First-principles data

Task: estimate the HSE06 + spin-orbit coupling result for free holes in Y<sub>2</sub>MgGe<sub>2</sub> (P4/mbm).
Answer: highest power factor over relaxation time (300 K) 0.026 ×10¹⁰ W/(m K² s), highest power factor over relaxation time (600 K) 0.14 ×10¹⁰ W/(m K² s) and highest power factor over relaxation time (900 K) 0.44 ×10¹⁰ W/(m K² s)